DFT results

Task: estimate the r2SCAN+rVV10 result for HgBi2 [I4/mmm].
Answer: Hg 5d PDOS at EF (states/eV/Hg atom) 0.012, Bi 6s PDOS at EF (states/eV/Bi atom) 0.026 and Bi 6p PDOS at EF (states/eV/Bi atom) 0.49

Task: estimate the r²SCAN result for hexagonal Y3Mg3Ag2Ga [P-62m].
Answer: Y 4d PDOS at EF (states/eV/Y atom) 1.07, Ag 4d PDOS at EF (states/eV/Ag atom) 0.043, Ga 4s PDOS at EF (states/eV/Ga atom) 0.011 and Ga 4p PDOS at EF (states/eV/Ga atom) 0.78

Q: What does r²SCAN give for YPd2Pt [P4/mmm]?
A: The Y 4d PDOS at EF (states/eV/Y atom) is 0.32, the Pd 4d PDOS at EF (states/eV/Pd atom) is 0.31 and the Pt 5d PDOS at EF (states/eV/Pt atom) is 0.50.

Task: estimate the r²SCAN result for tetragonal LaY2Cu [P4/mmm].
Answer: La 5d PDOS at EF (states/eV/La atom) 1.60, La 4f PDOS at EF (states/eV/La atom) 0.16, Y 4d PDOS at EF (states/eV/Y atom) 1.05 and Cu 3d PDOS at EF (states/eV/Cu atom) 0.13

Task: estimate the r2SCAN+rVV10 result for hexagonal BaAgBi [P-6m2].
Answer: Ba 5d PDOS at EF (states/eV/Ba atom) 0.010, Ag 4d PDOS at EF (states/eV/Ag atom) 0.007, Bi 6s PDOS at EF (states/eV/Bi atom) 0.004 and Bi 6p PDOS at EF (states/eV/Bi atom) 0.042

Q: What does r²SCAN give for rhombohedral ordered BaCu3Ga0.5Al0.5 [R-3m]?
A: The Ba 5d PDOS at EF (states/eV/Ba atom) is 0.66, the Cu 3d PDOS at EF (states/eV/Cu atom) is 0.10, the Ga 4s PDOS at EF (states/eV/Ga atom) is 0.046, the Ga 4p PDOS at EF (states/eV/Ga atom) is 0.86 and the Al 3p PDOS at EF (states/eV/Al atom) is 0.73.

Q: What does r2SCAN+rVV10 give for rhombohedral CaLa2N [R3m]?
A: The Ca 3d PDOS at EF (states/eV/Ca atom) is 0.27, the La 5d PDOS at EF (states/eV/La atom) is 0.27, the La 4f PDOS at EF (states/eV/La atom) is 0.044 and the N 2p PDOS at EF (states/eV/N atom) is 0.063.

Q: What does r²SCAN give for monoclinic La8CoNiPt2 [P2/m]?
A: The La 5d PDOS at EF (states/eV/La atom) is 0.81, the La 4f PDOS at EF (states/eV/La atom) is 0.083, the Co 3d PDOS at EF (states/eV/Co atom) is 0.32, the Ni 3d PDOS at EF (states/eV/Ni atom) is 0.23 and the Pt 5d PDOS at EF (states/eV/Pt atom) is 0.10.

Task: estimate the r²SCAN result for rhombohedral Ba2Pd6BAs [R-3m].
Answer: Ba 5d PDOS at EF (states/eV/Ba atom) 0.38, Pd 4d PDOS at EF (states/eV/Pd atom) 0.30, B 2p PDOS at EF (states/eV/B atom) 0.53, As 4s PDOS at EF (states/eV/As atom) 0.042 and As 4p PDOS at EF (states/eV/As atom) 0.62

Q: What does r²SCAN give for trigonal BiInRuO6 [P-31c]?
A: The Bi 6s PDOS at EF (states/eV/Bi atom) is 0.092, the Bi 6p PDOS at EF (states/eV/Bi atom) is 0.010, the In 5s PDOS at EF (states/eV/In atom) is 0.007, the In 5p PDOS at EF (states/eV/In atom) is 0.009, the Ru 4d PDOS at EF (states/eV/Ru atom) is 0.41 and the O 2p PDOS at EF (states/eV/O atom) is 0.17.

Task: estimate the r²SCAN result for orthorhombic dizirconium carbide [Pnma].
Answer: Zr 4d PDOS at EF (states/eV/Zr atom) 0.87 and C 2p PDOS at EF (states/eV/C atom) 0.097

Q: What does r²SCAN give for orthorhombic CuAsTe [Pnma]?
A: The Cu 3d PDOS at EF (states/eV/Cu atom) is 0.10, the As 4s PDOS at EF (states/eV/As atom) is 0.014, the As 4p PDOS at EF (states/eV/As atom) is 0.17, the Te 5s PDOS at EF (states/eV/Te atom) is 0.006 and the Te 5p PDOS at EF (states/eV/Te atom) is 0.21.

Q: What does r²SCAN give for tetragonal HfIrAu [I4mm]?
A: The Hf 5d PDOS at EF (states/eV/Hf atom) is 0.42, the Ir 5d PDOS at EF (states/eV/Ir atom) is 0.61 and the Au 5d PDOS at EF (states/eV/Au atom) is 0.027.

Q: What does r2SCAN+rVV10 give for rhombohedral SrPd2Bi [R-3m]?
A: The Sr 4d PDOS at EF (states/eV/Sr atom) is 0.30, the Pd 4d PDOS at EF (states/eV/Pd atom) is 0.41, the Bi 6s PDOS at EF (states/eV/Bi atom) is 0.064 and the Bi 6p PDOS at EF (states/eV/Bi atom) is 0.73.

Task: estimate the r²SCAN result for orthorhombic La2Cu2Sn [Cmmm].
Answer: La 5d PDOS at EF (states/eV/La atom) 1.08, La 4f PDOS at EF (states/eV/La atom) 0.10, Cu 3d PDOS at EF (states/eV/Cu atom) 0.069, Sn 5s PDOS at EF (states/eV/Sn atom) 0.035 and Sn 5p PDOS at EF (states/eV/Sn atom) 0.43

Q: What does r²SCAN give for monoclinic ordered Hf0.75Zr0.25Pt [Pm]?
A: The Hf 5d PDOS at EF (states/eV/Hf atom) is 0.74, the Zr 4d PDOS at EF (states/eV/Zr atom) is 0.85 and the Pt 5d PDOS at EF (states/eV/Pt atom) is 0.11.

Task: estimate the r²SCAN result for tetragonal LaNiPdSb2 [P4/nmm].
Answer: La 5d PDOS at EF (states/eV/La atom) 0.33, La 4f PDOS at EF (states/eV/La atom) 0.090, Ni 3d PDOS at EF (states/eV/Ni atom) 0.33, Pd 4d PDOS at EF (states/eV/Pd atom) 0.26, Sb 5s PDOS at EF (states/eV/Sb atom) 0.026 and Sb 5p PDOS at EF (states/eV/Sb atom) 0.28

Task: estimate the r²SCAN result for tetragonal HfPd14Cu [P4/mmm].
Answer: Hf 5d PDOS at EF (states/eV/Hf atom) 0.14, Pd 4d PDOS at EF (states/eV/Pd atom) 1.06 and Cu 3d PDOS at EF (states/eV/Cu atom) 0.15

Q: What does r²SCAN give for orthorhombic EuAl2Ge [Pnma]?
A: The Eu 5d PDOS at EF (states/eV/Eu atom) is 0.15, the Eu 4f PDOS at EF (states/eV/Eu atom) is 0.14, the Al 3p PDOS at EF (states/eV/Al atom) is 0.050, the Ge 4s PDOS at EF (states/eV/Ge atom) is 0.008 and the Ge 4p PDOS at EF (states/eV/Ge atom) is 0.066.

Task: estimate the r²SCAN result for Ba2AuAl3 [Fmmm].
Answer: Ba 5d PDOS at EF (states/eV/Ba atom) 0.88, Au 5d PDOS at EF (states/eV/Au atom) 0.11 and Al 3p PDOS at EF (states/eV/Al atom) 0.97

Task: estimate the r²SCAN result for hexagonal La2Co2Br [P-6m2].
Answer: La 5d PDOS at EF (states/eV/La atom) 0.68, La 4f PDOS at EF (states/eV/La atom) 0.060, Co 3d PDOS at EF (states/eV/Co atom) 0.58 and Br 4p PDOS at EF (states/eV/Br atom) 0.022

Q: What does r²SCAN give for tetragonal Sc12Mg3Hf [P4/mmm]?
A: The Sc 3d PDOS at EF (states/eV/Sc atom) is 0.97 and the Hf 5d PDOS at EF (states/eV/Hf atom) is 0.84.

Q: What does r²SCAN give for triclinic Cu3Au6Ga2 [P-1]?
A: The Cu 3d PDOS at EF (states/eV/Cu atom) is 0.091, the Au 5d PDOS at EF (states/eV/Au atom) is 0.083, the Ga 4s PDOS at EF (states/eV/Ga atom) is 0.12 and the Ga 4p PDOS at EF (states/eV/Ga atom) is 0.38.

Q: What does r²SCAN give for ScIrBi [F-43m]?
A: The Sc 3d PDOS at EF (states/eV/Sc atom) is 0.88, the Ir 5d PDOS at EF (states/eV/Ir atom) is 0.64, the Bi 6s PDOS at EF (states/eV/Bi atom) is 0.024 and the Bi 6p PDOS at EF (states/eV/Bi atom) is 0.64.

Task: estimate the r²SCAN result for trigonal YScAg2Sn2 [P3m1].
Answer: Y 4d PDOS at EF (states/eV/Y atom) 0.26, Sc 3d PDOS at EF (states/eV/Sc atom) 0.35, Ag 4d PDOS at EF (states/eV/Ag atom) 0.026, Sn 5s PDOS at EF (states/eV/Sn atom) 0.003 and Sn 5p PDOS at EF (states/eV/Sn atom) 0.072

Task: estimate the r²SCAN result for orthorhombic Y6CoRh [Pmn21].
Answer: Y 4d PDOS at EF (states/eV/Y atom) 0.98, Co 3d PDOS at EF (states/eV/Co atom) 0.61 and Rh 4d PDOS at EF (states/eV/Rh atom) 0.23

Task: estimate the r2SCAN+rVV10 result for monoclinic Ag5Cl8 [C2/m].
Answer: Ag 4d PDOS at EF (states/eV/Ag atom) 0.47 and Cl 3p PDOS at EF (states/eV/Cl atom) 0.40

Task: estimate the r²SCAN result for Sc8OSe4S3 [R-3m].
Answer: Sc 3d PDOS at EF (states/eV/Sc atom) 0.65, O 2p PDOS at EF (states/eV/O atom) 0.052, Se 4p PDOS at EF (states/eV/Se atom) 0.053 and S 3p PDOS at EF (states/eV/S atom) 0.022

Task: estimate the r²SCAN result for Ti8MnGe2 [Immm].
Answer: Ti 3d PDOS at EF (states/eV/Ti atom) 0.75, Mn 3d PDOS at EF (states/eV/Mn atom) 0.38, Ge 4s PDOS at EF (states/eV/Ge atom) 0.008 and Ge 4p PDOS at EF (states/eV/Ge atom) 0.11

Q: What does r²SCAN give for Sr2Pd5As3 [Ibam]?
A: The Sr 4d PDOS at EF (states/eV/Sr atom) is 0.41, the Pd 4d PDOS at EF (states/eV/Pd atom) is 0.46, the As 4s PDOS at EF (states/eV/As atom) is 0.041 and the As 4p PDOS at EF (states/eV/As atom) is 0.69.

Q: What does r²SCAN give for Pt7InGe2 [I4/mmm]?
A: The Pt 5d PDOS at EF (states/eV/Pt atom) is 0.29, the In 5s PDOS at EF (states/eV/In atom) is 0.050, the In 5p PDOS at EF (states/eV/In atom) is 0.20, the Ge 4s PDOS at EF (states/eV/Ge atom) is 0.056 and the Ge 4p PDOS at EF (states/eV/Ge atom) is 0.23.

Task: estimate the r²SCAN result for LaZr5 [P-6m2].
Answer: La 5d PDOS at EF (states/eV/La atom) 1.12, La 4f PDOS at EF (states/eV/La atom) 0.17 and Zr 4d PDOS at EF (states/eV/Zr atom) 0.74